{"formula": "tetragonal Sr3PbSe4", "sg": "P4/mmm", "xc": "DFT-HSE06", "effective mass of electrons [m_0]": 0.19}
{"formula": "tetragonal HfPdNi", "sg": "I4mm", "xc": "DFT-r2SCAN", "basal-plane ρλ [10⁻¹⁶ Ω m²]": 8.625, "ρ0λ along c [10⁻¹⁶ Ω m²]": 18.52}
{"formula": "rhombohedral HgSc4As4S", "sg": "R3m", "xc": "MACE-MPA-0 (machine-learned potential)", "ΔEf [eV atom⁻¹]": -0.77}
{"formula": "orthorhombic Mo2RuNi", "sg": "Cmmm", "xc": "r2SCAN+rVV10", "remark": "doubtful: it includes the strain energy of another functional's geometry", "ΔEf [eV atom⁻¹]": 0.06}
{"formula": "monoclinic Cu2Ga2Se3S", "sg": "C2", "xc": "DFT (LDA)", "ΔEf [eV atom⁻¹]": -0.47}
{"formula": "monoclinic Cd3Pt6CoNi2", "sg": "C2/m", "xc": "PBEsol+SOC", "mean density of states in a window of roughly ±0.4 eV centred on EF [states/eV per atom]": 0.928, "maximum site-projected spin moment [Bohr magnetons]": 1.937, "magnitude of the largest atomic orbital magnetic moment [Bohr magnetons]": 0.136}
{"formula": "hexagonal CdSc4C2S", "sg": "P-6m2", "xc": "PET-OMat-S (machine-learned potential)", "bulk elastic modulus [GPa]": 78}
{"formula": "monoclinic Cs3Bi3Se5S", "sg": "Cm", "xc": "DFT-r2SCAN", "mean atomic volume [Å3/atom]": 33.7}
{"formula": "BaCa", "sg": "Pmmn", "xc": "DFT-PBEsol", "mean atomic volume [Å3/atom]": 47.8}
{"formula": "cubic W3Ru", "sg": "Pm-3m", "xc": "SevenNet-l3i5 (machine-learned potential)", "ΔEf [eV atom⁻¹]": 0.18}
{"formula": "rhombohedral NaLi2BiI6", "sg": "R3", "case": "ε_biax = -1.5% in the (0001) plane", "xc": "DFT-r2SCAN", "remark": "without LO-TO splitting", "ω_max(Γ) [cm⁻¹]": 210}
{"formula": "cubic YAu5", "sg": "F-43m", "xc": "MS1", "mean atomic volume [Å3/atom]": 18.9}
{"formula": "trigonal InGa5PSb5", "sg": "P3m1", "xc": "r2SCANh+SOC", "remark": "doubtful: the k-points may have missed a band edge, or a crossing of bands", "calculated minimum direct energy gap [eV]": 0.493}
{"formula": "HfS2", "sg": "R-3m", "xc": "r2SCAN+D3(BJ)", "mean atomic volume [Å3/atom]": 22.9}
{"formula": "SrScTe3", "sg": "C2/m", "xc": "DFT-PBEsol", "average distance from Sr to its 7 nearest neighbors [Å]": 3.461}
{"formula": "Nb2RuAl3", "sg": "P63/mmc", "xc": "DFT-r2SCAN", "room-temperature resistivity [μΩ cm]": 46.6}